Crystal; Space group; System; Functional; Outward relaxation perpendicular to the vicinal surface relative to the bulk-terminated position [Å]; Average relative bond-length change Δd/d_bulk [%]; Centre of gravity of the occupied d states referenced to the Fermi energy [eV]
wolfram (W); Im-3m; kink in the step along [-111] on the (211) surface, 11-fold coordinated W site (neighbors within 3.28 Å) on vicinal (15 7 10) with 11.7 Å wide terraces and a kink–kink distance of 8.2 Å, no reconstruction; DFT-PBEsol; -0.03; -1.0; -2.62